{"formula": "KNbMoO6", "sg": "P41", "xc": "HSE06 with spin-orbit coupling", "calculated band gap E_g [eV]": 4.09}